Computed values

With ωB97M-V//r2SCAN+rVV10, we obtain for the reaction [C2H3O2]* + Hf(OtBu)4 → OtBu* + [C2H3O2]Hf(OtBu)3* (Hf(OtBu)4 = tetrakis(tert-butoxo)hafnium) at a full inhibitor layer of acetic acid (bound by AcOH + OH* → C2H3O2* + H2O; 6.7 per nm²) on a-HfO$_2$ slab with 6.7 surface OH per nm² (1.19 nm² surface unit cell) (remark: not checked against measurements; crowded by its periodic images; from a constrained structure, not a true saddle; one patch of a glass that a learned potential made; other bonds change too) a transition-state energy relative to the adsorbed state of 2.09 eV. With ωB97X-D3(BJ), we obtain for gaseous GeMeCl2⁻ (singlet, anion of: dichloro(methyl)germanium) a q$_{Hirshfeld}$(Ge) of 0.00 e, a Hirshfeld charge of the methyl ligand of -0.25 e and a Hirshfeld charge q(Cl) per atom of -0.38 e. Calculations on the isolated neutral Ti–Te diatomic system (lowest electronic state found, relative to the separated-atom limit) with scalar-relativistic MP2 (remark: not checked against measurements; less sure, as one determinant describes the pair poorly) yield an interaction potential at an internuclear distance of 1.3 Å of 51.04 eV and an interaction potential at an internuclear distance of 1.4 Å of 33.98 eV. With rev-vdW-DF2//r2SCAN+rVV10, we obtain for the etch step (*Si)2GeF2 + HF(g) → (*Si)GeF3 + *SiH (HF breaking the Ge-Si back bond; once the site has reacted with 1 HF) on (100)-(2×1) Si$_{0.5}$Ge$_{0.5}$ with one H on each dimer atom (initial bond lengths at one Ge site: Ge–F 1.74 and 1.76 Å, Ge–Si 2.39 and 2.39 Å, cell area 1.22 nm²) (remark: not checked against measurements; one random arrangement of the alloy) an energy of adsorption before the reaction step (negative if bound) of -0.40 eV and an energy of reaction, separated reactants to product of -0.21 eV. With HSE06-D3(BJ)//r2SCAN+rVV10, we obtain for the reaction Si-H* + SiH3(NiPr2) → Si-SiH3* + HNiPr2 (ligand exchange on a hydrogen-ended surface) on H-terminated Si(111) (one H per surface Si atom) (1.15 nm² surface cell) (remark: its k-points omit Γ, so the gap may be too wide) a calculated thin-slab band gap including surface states before the reaction of 1.85 eV, a position of the slab's highest filled level on the vacuum scale prior to the reaction step of -5.28 eV, an E$_{LUMO}$ of the slab vs. vacuum (before the step) of -3.43 eV, a calculated band gap of the thin slab after the reaction step (surface states included, any gas-phase product removed) of 1.85 eV, a highest occupied level of the slab relative to the vacuum level after the reaction and removal of any gaseous product of -5.30 eV and a lowest unoccupied eigenvalue of the final-state slab (E$_{vac}$ = 0, any gas-phase product removed) of -3.45 eV. With r²SCAN, we obtain for antiperovskite PbSc$_3$B (after r2SCAN structural relaxation) a ρλ at constant λ of 69.6 ×10⁻¹⁶ Ω m². With r2SCAN+rVV10, we obtain for one Cs atom on free-standing pristine monolayer GaS (remark: this method missed its lab check) an E$_{ads}$ at the most favorable site, referenced to the isolated atom, positive for binding of 1.48 eV, a transition-state energy relative to the isolated atom, for passage through the sheet of 4.45 eV, an energy relative to bulk Cs at its deepest site of -0.71 eV and a transition-state energy for passing through the sheet, relative to bulk Cs of 5.23 eV. With HSE06 ΔSCF on r2SCAN geometries, we obtain for Cl on S's site next to O on S's site in 2H-MoS2 (P63/mmc) (2H polytype, at the measured lattice, charge +1, atom: Cl with 3 Mo at 2.48 Å, 1 O at 2.74 Å and 6 S at 3.18 Å, part of the defect) (remark: such values missed their lab check, which had only other elements) a ΔE$_B$(Cl 2p) relative to Cl_S (q = +1) of -0.13 eV. Calculations on Cu on Mo's site in Mo (Im-3m) with r²SCAN (remark: the same calculation in PBEsol missed its lab check) yield a relaxation volume of -3.2 Å³, a dE_f/dε for biaxial strain in the (110) plane, tension positive of 61 meV/% and a formation energy change per unit tensile strain under [100] uniaxial stress of 28 meV/%. With B2GP-PLYP-D3(BJ)//ωB97X-D3(BJ), we obtain for the gas-phase dissociation PHBr → PH + Br (remark: not checked against measurements) a BDE at 0 K of 2.67 eV. With RPBE-D3//r2SCAN+rVV10, we obtain for EtNH2 adsorbed on α-cristobalite SiO2(101) with 2.4 OSiMe3 and 2.4 OH per nm² (molecular adsorbate, areal density 0.61 nm⁻²) (remark: not checked against measurements; distant slab atoms move, so it may depend on the cell's size; one of several forms of this termination) an adsorption energy, defined as E(adsorbate/surface) − E(surface) − E(free adsorbate) of -0.79 eV. Calculations on the conversion of adsorbed CH$_3$NC(CH$_3$)NCH$_2$ and adsorbed oxygen into adsorbed CH$_3$NC(CH$_3$)NCH and adsorbed OH on Ru(10$\bar{1}$5) with optB88-vdW//rev-vdW-DF2 (remark: the same calculation in rev-vdW-DF2 missed its lab check) yield a transition-state energy relative to the separately adsorbed reactants of 1.74 eV. With ωB97X-D3(BJ), we obtain for gaseous CaH⁻ (singlet, anion of: calcium monohydride) a zero-point energy of 0.067 eV and a harmonic vibrational frequency of 1079 cm-1. With r2SCAN on HSE06 geometries, we obtain for $\mathrm{Cr_{Ga}}$ in monoclinic indium gallium zinc oxide (InGaZnO$_4$) (P2/m) (Ga and Zn ordered in rows, charge +2, spin 1/2, about Cs symmetry, nucleus: O with 1 Cr at 1.76 Å, 1 Ga at 2.02 Å and 1 Zn at 2.12 Å, 1.76 Å from the atom with the most spin, mean of 2 alike) a ¹⁷O quadrupole coupling constant of 5.61 MHz and an atomic spin population (Voronoi partitioning) of 0.031 electrons. With PBEsol on HSE06 geometries, we obtain for $\mathrm{V_{N}}$–$\mathrm{O_{N}}$ in wurtzite AlN (P6$_3$mc) (charge -1, spin 1/2, about Cs symmetry, nucleus: Al with 4 N at 1.86 to 1.90 Å, 5.2 Å from the atom with the most spin, mean of 2 alike) (remark: the isotropic part lacks core polarization) a ²⁷Al isotropic hyperfine coupling constant of 29.2 MHz and a ²⁷Al dipolar hyperfine coupling b (A$_∥$ = a$_{iso}$ + 2b) of 1.69 MHz. With rev-vdW-DF2, we obtain for Ta(NH2)Cp(CO)3 adsorbed on N-terminated ε-TaN(10-11) a largest Ta-C bond length inside the adsorbate of 2.43 angstrom, a longest carbon-carbon bond length in the adsorbate of 1.43 angstrom, a largest C-O bond length inside the adsorbate of 1.44 angstrom and a length of the Ta–N bond in the adsorbed state of 2.41 angstrom. With a collision-limit estimate on ωB97M-V//PBE0-D3(BJ), we obtain for the gas-phase reaction Cu(hfac)(CNMe) → Cu(hfac) + CNMe (CNMe: methyl isocyanide, hfac: hexafluoroacetylacetonato) (remark: not checked against measurements) a log10(k∞,max/s⁻¹) at 200 °C of -2.7, a log10(k∞,max/s⁻¹) at 300 °C of 0.8 and a log10(k∞,max/s⁻¹) at 400 °C of 3.2. Calculations on the gas-phase dissociative ionization e⁻ + SiH2(OiPr) → SiH(OiPr)⁺ + H + 2 e⁻ with B2GP-PLYP-D3(BJ)//ωB97X-D3(BJ) (remark: not checked against measurements) yield a thermochemical reaction threshold ΔE(0 K) of 10.36 eV. With HSE06-D3(BJ)//r2SCAN+rVV10, we obtain for the reaction O-H* + MoCp2H2 → O-MoH2(C5H5)* + CpH (MoCp2H2 = bis(cyclopentadienyl)dihydridomolybdenum) on a-Al$_2$O$_3$ slab with 7.2 surface OH per nm² (1.11 nm² surface unit cell) (remark: r2SCAN+rVV10 missed its lab check on barriers; one patch of a glass that a learned potential made; the slab has a lower form) a transition-state energy relative to the adsorbed state of 1.88 eV and an apparent activation energy relative to the separated reactants of 0.65 eV. Calculations on the reaction Ru(tmm)(CO)3 → C7H5O3Ru* + H* (by C-H scission; Ru(tmm)(CO)3 = tricarbonyl(trimethylenemethane)ruthenium) at a full inhibitor layer of (dimethylamino)trimethylsilane (bound by SiMe3(NMe2) → SiC5H14N* + ½ H2; 2.0 per nm²) on Co(0001) (clean surface) (10 Pa gas pressure, 1.47 nm² cell) with transition-state theory on optB88-vdW//r2SCAN+rVV10 (remark: not checked against measurements; from a constrained structure, not a true saddle; the inhibitors move aside, over an unknown barrier; the top may be a constrained point on the way into the layer; with estimated vibrations) yield a log₁₀ of the net reaction rate per surface site (s⁻¹) at 150 °C, side reactions ignored of -1.0, a log₁₀ of the net reaction rate per surface site (s⁻¹) at 250 °C, side reactions ignored of -1.1 and a log₁₀ of the net reaction rate per surface site (s⁻¹) at 350 °C, side reactions ignored of -1.2. With r²SCAN, we obtain for an O atom (bonded to 2 In and 1 Ga; 3.70 Å from the defect) at interstitial H (charge +1; as a hydroxyl; nearest metals In at 2.6 Å, In at 2.7 Å, In at 2.8 Å, Ga at 2.9 Å and In at 3.5 Å) in In-Ga-O in the amorphous phase (In:Ga at. ratio 3:1) (remark: such values missed their lab check; a learned potential made the glass) a ¹⁷O QCC (C_Q) of 6.18 MHz and an electric field gradient asymmetry parameter of 0.35. Calculations on Si in place of one Ti atom 0.2 Å below the Si/Ti-terminated Ti5Si3(0001) surface with r2SCAN+rVV10 on rescaled rev-vdW-DF2 geometries (remark: the same calculation in rev-vdW-DF2 missed its lab check on pure metals; the slab may have a lower magnetic state; a whole plane shifted sideways, so it may depend on the slab's size) yield a substitution energy E$_{sub}$ (Si on the Ti site, elemental solid reference states) of 0.54 eV and a ΔE$_{seg}$ (this site minus the equivalent site at 5.1 Å depth) of -1.96 eV. Calculations on an O atom (bonded to 4 In; to 3 In without the defect; 3.94 Å from the defect) at interstitial H (charge -1; as H on metal; nearest metals In at 1.8 Å, In at 1.9 Å, In at 3.2 Å, In at 3.3 Å and In at 3.4 Å) in amorphous In2O3 with HSE06 on r2SCAN geometries (remark: such values missed their lab check; a learned potential made the glass; usually not the lowest form at this charge; includes a lasting rearrangement of the glass) yield a ¹⁷O QCC (C_Q) of 2.14 MHz. Calculations on cubic Al-Sc compound Al$_3$Sc (Pm$\bar{3}$m) (0.2 at.% Al-rich) with r2SCAN + transition-state theory with r2SCAN vibrations (remark: this method missed its lab check on diffusion in compounds; a lower path may exist) yield a -d ln D/d(1/k$_{BT}$) at 300 °C, D being the net-transport (not tracer) diffusivity of Sc of 3.60 eV, a log10 of the mass-transport (non-tracer) diffusion coefficient of Sc in cm²/s at 100 °C of -49.8, a log10 of the mass-transport (non-tracer) diffusion coefficient of Sc in cm²/s at 300 °C of -32.8, a log10 of the mass-transport (non-tracer) diffusion coefficient of Sc in cm²/s at 400 °C of -28.1, a diffusion prefactor D$_0$ for net transport of scandium, not tracer of 0.07 cm²/s and a diffusion activation volume of Sc, net mass transport rather than tracer of 1.47 atomic volumes. With transition-state theory on r2SCAN+rVV10, we obtain for the reaction Ru(tmm)(CO)3 → Ru(tmm)(CO)2* + CO* (Ru(tmm)(CO)3 = tricarbonyl(trimethylenemethane)ruthenium) at a full inhibitor layer of benzotriazole (bound by benzotriazole → C6H4N3* + ½ H2; 5.0 per nm²) on bare TiN(100) (1.78 nm² cell, gas at 10 Pa) (remark: not checked against measurements; a surface atom is drawn up, over an unknown barrier; from a constrained structure, not a true saddle; its electronic state is in doubt; with estimated vibrations) an E$_a$(from adsorbed state, 250 °C) in the Arrhenius rate law of 5.93 eV, a base-10 logarithm of the Arrhenius A factor for reaction from the adsorbed precursor state in s⁻¹ at 250 °C of 11.3, a log10 of the forward rate constant from the adsorbed state (s⁻¹) at 250 °C of -45.8 and a log10 of the reaction probability per impingement at T = 250 °C of -60.6. Calculations on gaseous Mo(C4H6)(CO) (name: (butadiene)(carbonyl)molybdenum) with ωB97X-D3(BJ) yield a shortest centre–ligand Mo–C bond distance of 1.897 angstrom, a largest Mo–C separation between centre and ligand of 2.186 angstrom and a C-Mo-C4H6 angle of 102 degrees. Calculations on B on Si's site next to C on Si's site in beta-Si3N4 (P63/m) (in its lowest form at each charge) with HSE (remark: the pair may not be bound; the supercell may bias an open shell's anisotropy; its two charges lie on unlike sites or axes; not checked against measurements) yield an ε(0/-1) − E$_{VBM}$ at ΔV/V = -1.5% (hydrostatic) of 1.219 eV, an ε(0/-1) − E$_{VBM}$ at ΔV/V = +1.5% (hydrostatic) of 1.539 eV, a Fermi level above E$_V$ at which the stable charge state changes between 0 and -1, with -2% biaxial strain in the (001) plane of 0.716 eV, a Fermi level above E$_V$ at which the stable charge state changes between 0 and -1, with +2% biaxial strain in the (001) plane of 2.087 eV, a thermodynamic transition level (0/-1) relative to the valence band maximum, uniaxial stress along [100] giving -1% strain, energetically preferred orientation of 1.376 eV and a thermodynamic transition level (0/-1) relative to the valence band maximum, uniaxial stress along [100] giving +1% strain, energetically preferred orientation of 1.532 eV. Calculations on the gas-phase silylation Cu(hfac)(vtms) + SiH4 → Cu(SiH3)(vtms) + Hhfac (Hhfac: hexafluoroacetylacetone (enol), hfac: hexafluoroacetylacetonate, vtms: vinyltrimethylsilane, SiC5H12) with transition-state theory with Eckart tunneling on PW6B95-D3(BJ)//ωB97X-D3(BJ) (remark: not checked against measurements) yield a log10(k$_∞$/cm³ molecule⁻¹ s⁻¹) at 100 °C of -32.3, a log10(k$_∞$/cm³ molecule⁻¹ s⁻¹) at 200 °C of -28.2, a log10(k$_∞$/cm³ molecule⁻¹ s⁻¹) at 300 °C of -25.5 and a log10(k$_∞$/cm³ molecule⁻¹ s⁻¹) at 400 °C of -23.6. With r2SCAN+rVV10//rev-vdW-DF2, we obtain for a layer of Ti adatoms on the Si-terminated C49-TiSi$_2$(021) surface (a < c < b setting) (1.36 nm² surface supercell) (remark: not checked against measurements; lies above a mixture of thinner and denser layers in rev-vdW-DF2; the program warned about an electronic state) an average formation energy per adsorbate at a coverage of 14.7 nm⁻², relative to bulk Ti of -0.11 eV. Calculations on the reaction SiHCl* → SiH* + Cl* on Ni(111) with rev-vdW-DF2 (remark: not checked against measurements) yield a reaction energy at infinite separation of the adsorbed species of -0.50 eV. With transition-state theory on RPBE//r2SCAN+rVV10, we obtain for the ligand transfer F* + HCl → Cl* + HF, which hands Cl to a top In atom (originally bonded to 6 F) on (01$\bar{1}$2) InF$_3$ (surface unit cell of 1.17 nm²) (remark: r2SCAN+rVV10 missed its lab check on barriers) a log10 of the rate in s⁻¹ at which a free site reacts over the barrier with the gas at 1 Torr, 250 °C of 1.2 and a log10 of the rate in s⁻¹ at which a free site reacts over the barrier with the gas at 1 Torr, 350 °C of 1.5. Calculations on the gas-phase dissociative ionization e⁻ + YH(vinyl)2 → YH(vinyl)⁺ + C2H3 + 2 e⁻ with r2SCAN-D4//ωB97X-D3(BJ) (remark: not checked against measurements) yield a thermochemical reaction threshold ΔE(0 K) of 9.00 eV.